Simulation summary

A $\mathrm{Zn_{Ni}}$ center in rhombohedral Ba$_{3}$CaNi (R-3m) (on 1 of 7 sublattice sites) was studied in DFT (PBEsol), where its unit-cell edge length a equals 8.617 Å, its c-axis length equals 10.55 Å, its average of the 6 shortest interatomic distances from the doping site equals 3.218 Å and its relative variation of the volume per atom equals 2.433 %. Within r2SCAN+D3(BJ), a $\mathrm{Y_{Hf}}$ center (site 1 of 2) in triclinic HfTiS$_{3}$Se (P-1) (on 1 of 4 sublattice sites) is found to have a calculated energy gap between occupied and unoccupied states of 0.000 eV. the orthorhombic VIr (100) surface (5.8-Å-thick slab) was studied in DFT (r2SCAN), where its calculated bandgap equals 0.00 eV. Within DFT (PBEsol), orthorhombic Au$_{4}$In$_{3}$Sb (Pmm2) is found to have an electronic density of states near the Fermi level (within about 0.4 eV) of 0.336 states/eV per atom.